Calculations on interstitial F next to interstitial H in diamond-cubic Ge (Fd-3m) (at the measured lattice, charge 0, C3v symmetry, local vibrational mode: the 3rd highest of 3, a bend or wag of H across its bonds to Ge and Ge, 2-fold degenerate) with HSE06 hybrid DFT (remark: the structure may be metastable in r2SCAN) yield a harmonic wavenumber (64-site cell, one k-point) of 411 cm-1. Calculations on the band of the Si-O stretch of O bonded to Mo and Si (one mode per cell) at the reacting site after the step O-H* + Mo(NtBu)2(NMe2)2 → O-Mo(NtBu)2(NMe2)* + HNMe2 on SiO₂(101) (α-cristobalite, 4.9 single silanols/nm²) (1.6 nm² supercell) with r²SCAN+rVV10 (remark: such values missed their lab check in r2SCAN+rVV10; the product may have lower forms) yield a harmonic wavenumber of 1060 cm-1 and a harmonic wavenumber with D in place of H of 1054 cm-1. With rev-vdW-DF2, we obtain for the band of the Si-H stretch of SiH bonded to three Si (one mode per cell) at the reacting site before the step Si-H* + BCl3 → Si-BCl2* + HCl on Si(100)-(2×1) with the dangling bond of each dimer atom saturated by H (1.2 nm² supercell) a harmonic wavenumber of 2081 cm-1. With r2SCAN meta-GGA, we obtain for the H–C complex (Hᵢ–C_O) in HfZrO₄ (hafnium zirconium oxide) (Pc) (polar orthorhombic phase, Hf and Zr in alternate (001) planes, charge -1, at a 4-fold site of O, C1 symmetry, local vibrational mode: the 3rd highest of 3) (remark: its lab check passed, but had no case like this; may lie within the host's longitudinal optical band) a harmonic wavenumber of 793 cm-1. With PBEsol at r²SCAN's lattice, we obtain for C on Al's site next to Zn on Al's site in alpha-Al2O3 (R-3c) (charge 0, C1 symmetry, local vibrational mode: the 3rd highest of 3, mostly of atoms other than the defect's C) (remark: its lab check passed, but had no case like this) a harmonic wavenumber of 1035 cm-1. With PBEsol at r²SCAN's lattice, we obtain for the Si–Si complex (SiHf–SiHf) in monoclinic HfO₂ (charge -2, C1 symmetry, local vibrational mode: the 2nd highest of 2, mainly a stretch of O-Si) (remark: its lab check passed, but had no case like this; may lie within the host's longitudinal optical band) a harmonic wavenumber of 817 cm-1. Calculations on the H–B complex (Hᵢ–B_Al) in w-AlN (charge +1, Cs symmetry, local vibrational mode: the 2nd highest of 3) with RPBE at r²SCAN's lattice yield a harmonic wavenumber of 977 cm-1. Calculations on the N–Mg complex (NC–MgSi) in 4H-CSi (P6₃mc) (4H polytype, charge -1, Cs symmetry, local vibrational mode: the highest of 2, in a phonon gap) with RPBE at r²SCAN's lattice (remark: its lab check passed, but had no case like this) yield a harmonic wavenumber of 714 cm-1. Calculations on gaseous Be(OH) (name: hydroxoberyllium) with ωB97X-D3(BJ) yield a harmonic wavenumber (mode 1 of 3 in ascending order) of 378 cm-1, a harmonic wavenumber (mode 2 of 3 in ascending order) of 1248 cm-1 and a harmonic wavenumber (mode 3 of 3 in ascending order) of 4029 cm-1. Calculations on the Mg–Mg complex (MgSi–MgSi) in beta-N₄Si₃ (charge -2, C1 symmetry, local vibrational mode: the 2nd highest of 2 found about its light atoms, mostly of atoms other than the defect's Mg) with r2SCAN meta-GGA (remark: the defect has a further local mode, which wasn't calculated; further local modes may be missing) yield a harmonic wavenumber of 1194 cm-1 and a harmonic wavenumber (¹⁵N in place of ¹⁴N at an N 1.92 Å from the defect's Mg) of 1169 cm-1. With r²SCAN+rVV10, we obtain for the band of the antisymmetric N-H stretch of weakly hydrogen-bonded NH2 bonded to Ga (the higher in wavenumber of 2 such; 3 modes per cell) on GaN(0001) with a full mixed monolayer on the first-layer Ga atoms (75% NH₂, 25% NH₃) (1.0 nm² supercell) (remark: the slab has an unscreened polarization field) a harmonic wavenumber (intensity-weighted mean) of 3552 cm-1 and a harmonic wavenumber with D in place of H of 2616 cm-1. Calculations on P on O's site in InGaZnO4 (P2/m) (Ga and Zn ordered in rows, charge +1, C1 but nearly Cs symmetry, local vibrational mode: the only one, mainly a stretch of O-P) with PBEsol at r²SCAN's lattice (remark: its lab check passed, but had no case like this; the structure may be metastable in r2SCAN; may lie within the host's longitudinal optical band) yield a harmonic wavenumber of 706 cm-1. With DFT (PBEsol), we obtain for the band of the torsion of OH bonded to Ta (mixed with the Ta-O stretch of OH bonded to Ta; one mode per cell) on a-Ta₂O₅ terminated by OH at an areal density of 4.7 nm⁻² (1.3 nm² supercell) (remark: such values missed their lab check in r2SCAN+rVV10; one small patch, and a learned potential made the glass) a harmonic wavenumber of 813 cm-1. With PBEsol at r²SCAN's lattice, we obtain for a vacancy of O next to interstitial H in Cu2O (Pn-3m) (charge +1, D2d but nearly Td symmetry, local vibrational mode: the 2nd highest of 2) (remark: the H fills the vacancy) a harmonic wavenumber (72-site cell, one k-point) of 1226 cm-1. Calculations on gaseous AsClBr (name: bromochloroarsenic) with ωB97X-D3(BJ) yield a harmonic wavenumber (mode 1 of 3 in ascending order) of 141 cm-1, a harmonic wavenumber (mode 2 of 3 in ascending order) of 320 cm-1 and a harmonic wavenumber (mode 3 of 3 in ascending order) of 431 cm-1.